Calculated properties

crystal	symmetry	system	method	result
BaMg₂Sn₂	P4/nmm	(100)-oriented surface, d_slab = 9.7 Å	DFT-r2SCAN	mean distance to the nearest neighbour 3.019 Å; distance between the film's outermost nuclei 7.956 Å; shortest distance between two atoms 2.775 Å
AlGe₂V₈	C2/m	(001)-oriented surface, d_slab = 5.6 Å	DFT-r2SCAN	mean distance to the nearest neighbour 2.473 Å; distance between the film's outermost nuclei 4.879 Å; shortest distance between two atoms 2.394 Å
AlC₂RuZr₄	P-6m2	(11-20)-oriented surface, d_slab = 8.1 Å	DFT-r2SCAN	mean distance to the nearest neighbour 2.309 Å; distance between the film's outermost nuclei 6.617 Å; shortest distance between two atoms 2.150 Å
Mo₂Nb₃W	Cm	(010)-oriented surface, d_slab = 4.8 Å	DFT-r2SCAN	mean distance to the nearest neighbour 2.577 Å; distance between the film's outermost nuclei 3.066 Å; shortest distance between two atoms 2.515 Å
MgCu2In	-	(110) film, about 11 Å thick, with Zn for the outermost Cu	DFT-PBEsol	mean distance to the nearest neighbour 2.710 Å; height between the outermost atoms 9.597 Å; distance from a replaced site to the nearest atom of the rest of the film 2.708 Å
Sc6MnAs2	P-62m	(10-10) surface, 18.7 Å film	DFT-r2SCAN	mean distance to the nearest neighbour 2.734 Å; distance between the film's outermost nuclei 17.19 Å; shortest distance between two atoms 2.597 Å
AsSe₃Ti₃	P6₃/m	(11-20)-oriented surface, d_slab = 9.8 Å	DFT-r2SCAN	mean distance to the nearest neighbour 2.485 Å; distance between the film's outermost nuclei 8.934 Å; shortest distance between two atoms 2.405 Å
Al₅P₄Sb	I-4	(100)-oriented surface, d_slab = 4.4 Å	DFT-HSE06	mean distance to the nearest neighbour 2.327 Å; distance between the film's outermost nuclei 3.147 Å; shortest distance between two atoms 2.265 Å
Ca₂CuNiSn₄	Amm2	(010)-oriented surface, d_slab = 10.9 Å	DFT-r2SCAN	mean distance to the nearest neighbour 2.697 Å; distance between the film's outermost nuclei 9.410 Å; shortest distance between two atoms 2.451 Å
CGeSi₂	Cm	(010)-oriented surface, d_slab = 6.6 Å	DFT-r2SCAN	mean distance to the nearest neighbour 1.891 Å; distance between the film's outermost nuclei 5.635 Å; shortest distance between two atoms 1.777 Å
CCsNSe	Pnma	(100)-oriented surface, d_slab = 12.1 Å	DFT-HSE06	mean distance to the nearest neighbour 1.834 Å; distance between the film's outermost nuclei 11.99 Å; shortest distance between two atoms 1.173 Å
MnNSiY	P4/nmm	(100)-oriented surface, d_slab = 7.2 Å	DFT-PBEsol	mean distance to the nearest neighbour 2.033 Å; distance between the film's outermost nuclei 5.824 Å; shortest distance between two atoms 1.748 Å
Ge₂La₃Pt₄	C2/m	(010)-oriented surface, d_slab = 8.6 Å	DFT-PBEsol	mean distance to the nearest neighbour 2.614 Å; distance between the film's outermost nuclei 7.076 Å; shortest distance between two atoms 2.434 Å
Mg₄Sn₃Zn	P4/mmm	(110)-oriented surface, d_slab = 11.3 Å	DFT-r2SCAN	mean distance to the nearest neighbour 3.014 Å; distance between the film's outermost nuclei 9.633 Å; shortest distance between two atoms 2.799 Å
RuZr₅	C2/m	(100)-oriented surface, d_slab = 15.4 Å	DFT-r2SCAN	mean distance to the nearest neighbour 2.843 Å; distance between the film's outermost nuclei 13.53 Å; shortest distance between two atoms 2.691 Å
Cu₅Pd₆V	Cmmm	(010)-oriented surface, d_slab = 5.8 Å	DFT-r2SCAN	mean distance to the nearest neighbour 2.563 Å; distance between the film's outermost nuclei 3.975 Å; shortest distance between two atoms 2.553 Å
Na3Tl2Br5	C2/m	(100) surface, 12.6 Å film	DFT-HSE06	mean distance to the nearest neighbour 2.921 Å; distance between the film's outermost nuclei 11.00 Å; shortest distance between two atoms 2.703 Å
Ni₆S₂Si	I4mm	(100)-oriented surface, d_slab = 5.2 Å	DFT-r2SCAN	mean distance to the nearest neighbour 2.225 Å; distance between the film's outermost nuclei 4.095 Å; shortest distance between two atoms 2.127 Å
AgCu₃	Imma	(001)-oriented surface, d_slab = 22.1 Å	DFT-r2SCAN	mean distance to the nearest neighbour 2.539 Å; distance between the film's outermost nuclei 20.41 Å; shortest distance between two atoms 2.461 Å
La₂Se₅Sn	-	(100)-cut slab, ~12 Å thick, indexed on the ordered crystal's axes, outermost Se replaced by S	DFT-PBEsol	mean distance to the nearest neighbour 2.793 Å; height between the outermost atoms 10.75 Å; distance from a replaced site to the nearest atom of the rest of the film 2.686 Å
GaLiO₆Pb₂	P-31m	(10-10)-oriented surface, d_slab = 14.0 Å	DFT-r2SCAN	mean distance to the nearest neighbour 1.974 Å; distance between the film's outermost nuclei 13.04 Å; shortest distance between two atoms 1.885 Å
Ag₇Pt₃	Pmm2	(110)-oriented surface, d_slab = 9.2 Å	DFT-r2SCAN	mean distance to the nearest neighbour 2.782 Å; distance between the film's outermost nuclei 7.165 Å; shortest distance between two atoms 2.668 Å
LaAuInGa2	-	(100) film, about 9 Å thick ({100} on the underlying tetragonal axes), with Sn for the outermost Ga	DFT-PBEsol	mean distance to the nearest neighbour 2.759 Å; height between the outermost atoms 7.616 Å; distance from a replaced site to the nearest atom of the rest of the film 2.686 Å
SnSe (tin selenide)	I4/mmm	(110)-oriented surface, d_slab = 6.0 Å	DFT-r2SCAN	mean distance to the nearest neighbour 2.722 Å; distance between the film's outermost nuclei 2.777 Å; shortest distance between two atoms 2.722 Å